Calculated properties

Calculations on In2GeSe4 [C2/c] with HSE06 hybrid DFT yield a theoretical band gap of 0.21 eV. Calculations on Ta2Cu2Be15 [#166] with r2SCAN meta-GGA yield a density ρ of 5.97 g/cm³, an E_hull (compound itself excluded from the hull) of 4 meV/atom, a cohesive energy per atom of 4.45 eV per atom and a density of states at the Fermi energy of 0.20 per eV per atom. With HSE06 hybrid DFT, we obtain for yttrium disulfide (YS2) [#14] a theoretical band gap of 1.12 eV. Calculations on NiSeO3 [Pnma] with r2SCAN+U+rVV10 yield a density ρ of 5.67 g/cm³. With r2SCAN+rVV10, we obtain for tantalum monosulfide (TaS) [#166] a shear modulus G of 39 GPa and an elastic modulus of 97 GPa. With r2SCAN meta-GGA, we obtain for the (111) surface of Ba4P2O [Cmce] a surface energy of 0.51 J/m2. Calculations on Sr9Ag2Zn4O14 [#12] with r2SCAN meta-GGA yield a high-frequency dielectric constant ε∞ (r2SCAN) of 4.01. Calculations on SrCaO2 [#166] (ISPIN = 1) with r2SCAN+rVV10 yield a formation energy from the elements of -3.13 eV per atom. With r2SCAN meta-GGA, we obtain for In4GeS3 [#139] a shear modulus G of 34 GPa and an elastic modulus of 88 GPa. With r2SCAN+rVV10, we obtain for K4P2O6·4H2O [#14] a density ρ of 2.09 g/cm³, an E_hull (compound itself excluded from the hull) of 57 meV/atom and a cohesive energy per atom of 4.13 eV per atom. With r2SCAN+rVV10, we obtain for Bi2TeS2 [#160] a shear modulus G of 21 GPa and an elastic modulus of 52 GPa. With r2SCAN meta-GGA, we obtain for Fe5Si [#164] a shear modulus G of 50 GPa and an elastic modulus of 138 GPa. With r2SCAN meta-GGA, we obtain for BaLaMgRuO6 [#82] a mean atomic volume of 12.7 Å^3/atom. Calculations on Ra3In2O5F2 [I4/mmm] with r2SCAN meta-GGA yield a formation energy from the elements of -2.71 eV per atom. Calculations on the (010) surface of LaCrO4 [P21/c] with r2SCAN meta-GGA yield a surface energy of 0.58 J/m2. Calculations on TbMnO4 [#141] with r2SCAN+U yield a mean atomic volume of 13.2 Å^3/atom.